Crystal & Symmetry & Case & Functional & WF [eV] \\
\hline
CaV₄O₈ & Cm & (001)-oriented surface, outermost layer O, subsurface O and V & r2SCAN & 5.1 \\
La₃Ag₂In₄ & C2/m & (010)-oriented surface, outermost layer La₃Ag₂In₄, subsurface La₃Ag₂In₄ & r2SCAN & 3.7 \\